Simulation summary

PBE0-D3(BJ)//ωB97X-D3(BJ) predicts that the gas-phase ion-pair formation e⁻ + RhCp(CO)(py) → RhCp(py)⁻ (rearranged) + CO⁺ + e⁻ (py: pyridine) (remark: not checked against measurements) has a 0 K thermochemical limit for the reaction of 14.94 eV.
ωB97M-V//ωB97X-D3(BJ) gives the dissociative (e,2e) reaction of gas-phase OsS leading to S⁺ and atomic Os (remark: not checked against measurements; includes a large, rough spin-orbit shift) a 0 K thermochemical limit for the reaction of 14.25 eV.
ωB97M-V//ωB97X-D3(BJ) gives the capture of a free electron by vapor-phase GeH2(OH2) with dissociation to GeH2⁻ + H2O (remark: not checked against measurements) a 0 K thermochemical limit for the reaction of -0.53 eV.
r²SCAN-D4//ωB97X-D3(BJ) gives the capture of a free electron by vapor-phase NbO(OH)3 with dissociation to NbO(OH)2⁻ + OH (remark: not checked against measurements) a 0 K thermochemical limit for the reaction of 4.30 eV.
ωB97M-V//ωB97X-D3(BJ) gives the gas-phase dissociative electron attachment e⁻ + BCl(NMe2)2 → B(NMe2)2 + Cl⁻ (remark: not checked against measurements) a 0 K thermochemical limit for the reaction of 1.74 eV.
PBE0-D3(BJ)//ωB97X-D3(BJ) predicts that the gas-phase dissociative electron attachment e⁻ + Co(CO)2(NO)(CNMe) → Co(CO)2(NO) + CNMe⁻ (as loosely held pieces) (CNMe: methyl isocyanide) (remark: not checked against measurements) has a 0 K thermochemical limit for the reaction of 1.92 eV.
CCSD(T)//ωB97X-D3(BJ) gives e + CF3CH=CHCF3 → H + CF3CHCCF3+ + 2e (dissociative ionization, gas phase) (parent molecule: (E)-1,1,1,4,4,4-hexafluoro-2-butene) a 0 K thermochemical limit for the reaction of 14.77 eV.
ωB97M-V//ωB97X-D3(BJ) predicts that Cl⁻ production by DEA to gas-phase TaCl3Br2 with TaCl2Br2 as the neutral fragment (remark: not checked against measurements) has a 0 K thermochemical limit for the reaction of -0.12 eV.
PBE0-D3(BJ)//ωB97X-D3(BJ) gives the gas-phase dissociative ionization e⁻ + RhMeF → RhMe⁺ + F + 2 e⁻ (remark: not checked against measurements) a 0 K thermochemical limit for the reaction of 11.62 eV.
ωB97M-V//ωB97X-D3(BJ) gives the gas-phase dissociative ionization e⁻ + BH2(vinyl) → BH(vinyl)⁺ + H + 2 e⁻ (remark: not checked against measurements) a 0 K thermochemical limit for the reaction of 11.26 eV.
r²SCAN-D4//ωB97X-D3(BJ) predicts that the electron-impact fragmentation of ZnCl(O2CH) gas into the cation Zn(O2CH)⁺ and the atomic anion Cl⁻ (remark: not checked against measurements) has a 0 K thermochemical limit for the reaction of 9.22 eV.
ωB97M-V//ωB97X-D3(BJ) gives the gas-phase dissociative ionization e⁻ + ZnEt(OMe) → ZnEt⁺ + OCH3 + 2 e⁻ (remark: not checked against measurements) a 0 K thermochemical limit for the reaction of 10.59 eV.
ωB97M-V//ωB97X-D3(BJ) gives the gas-phase dissociative electron attachment e⁻ + Cu(acac)(NH3) → Cu(NH3)⁻ + acac (acac: acetylacetonato) (remark: not checked against measurements) a 0 K thermochemical limit for the reaction of 3.80 eV.
ωB97M-V//ωB97X-D3(BJ) gives the gas-phase dissociative electron attachment e⁻ + NHCl → NCl⁻ + H (remark: not checked against measurements) a 0 K thermochemical limit for the reaction of 2.63 eV.
PBE0-D3(BJ)//ωB97X-D3(BJ) gives F⁻ production by DEA to gas-phase GeHFCl2 with GeHCl2 as the neutral fragment (remark: not checked against measurements) a 0 K thermochemical limit for the reaction of 1.88 eV.
ωB97M-V//ωB97X-D3(BJ) gives the polar dissociation of an isolated AlCl(PH3) molecule to AlCl⁻ and PH3⁺ by electron impact (remark: not checked against measurements) a 0 K thermochemical limit for the reaction of 9.92 eV.
ωB97M-V//ωB97X-D3(BJ) gives the gas-phase dissociative ionization e⁻ + CH2FO → HCHO + F⁺ + 2 e⁻ (parent molecule: fluoromethoxy radical) (remark: not checked against measurements) a 0 K thermochemical limit for the reaction of 19.33 eV.
CCSD(T)//ωB97X-D3(BJ) predicts that Br⁻ production by DEA to gas-phase GeH2Br2 with GeH2Br as the neutral fragment (remark: not checked against measurements) has a 0 K thermochemical limit for the reaction of 0.16 eV.
r²SCAN-D4//ωB97X-D3(BJ) predicts that the capture of a free electron by vapor-phase NH2OH with dissociation to NH2⁻ + OH (parent molecule: hydroxylamine) (remark: not checked against measurements) has a 0 K thermochemical limit for the reaction of 1.90 eV.
B2GP-PLYP-D3(BJ)//ωB97X-D3(BJ) gives the gas-phase electron-impact dissociative ionization e + RhO(OH) → Rh(OH)⁺ + O + 2e (remark: not checked against measurements; a ground state's spin is unsure) a 0 K thermochemical limit for the reaction of 12.75 eV.
B2GP-PLYP-D3(BJ)//ωB97X-D3(BJ) gives the gas-phase dissociative electron attachment e⁻ + MoCl4(OEt) → MoCl3(OEt) + Cl⁻ (remark: not checked against measurements) a 0 K thermochemical limit for the reaction of -0.95 eV.
r²SCAN-D4//ωB97X-D3(BJ) gives the electron-impact fragmentation of MoF4Cl2 gas into the cation MoF3Cl2⁺ and the atomic anion F⁻ (remark: not checked against measurements) a 0 K thermochemical limit for the reaction of 9.61 eV.
PBE0-D3(BJ)//ωB97X-D3(BJ) gives the gas-phase dissociative ionization e⁻ + Hf(OMe)4(NCMe) → Hf(OMe)3(NCMe) + OCH3⁺ (rearranged) + 2 e⁻ (NCMe: acetonitrile) (remark: not checked against measurements) a 0 K thermochemical limit for the reaction of 11.31 eV.
r²SCAN-D4//ωB97X-D3(BJ) predicts that the gas-phase DEA channel Co(O2CH)2 + e⁻ → Co(O2CH)⁻ (rearranged) + O2CH (remark: not checked against measurements) has a 0 K thermochemical limit for the reaction of 3.23 eV.